Simulation summary

compound; case; functional; energy relative to the unstrained structure [meV/atom]; σ_shear [GPa]
FeB-type hafnium monosilicide; strained +1.12% in shear between [010] and [100]; PET-MAD-S 1.6 (machine-learned potential); 0.835; 1.458